According to r²SCAN+rVV10, AgRbCl2 [P4/nmm, no. 129] has an energy of formation of -1.45 eV per atom. At the DFT (r2SCAN) level, PtBe [Pm-3m] shows an energy of formation of -0.77 eV per atom. At the DFT (r2SCAN) level, BaSrZr2O6 [Pmc21] shows an energy of formation of -3.58 eV per atom. At the r²SCANh level, NdCrOS [R-3m] shows an energy of formation of -2.25 eV per atom. At the DFT (r2SCAN) level, Mn3FeO8H [Cm, no. 8] shows an energy of formation of -1.79 eV per atom. According to r²SCAN+rVV10, GaKCs2Br6 [Fm-3m, no. 225] has an energy of formation of -1.60 eV per atom. At the r²SCAN+U level, KCaMnO4 [Cm] shows an energy of formation of -2.16 eV per atom. According to DFT (PBE), Pd2Ta [Immm, no. 71] has an energy of formation of -0.46 eV per atom.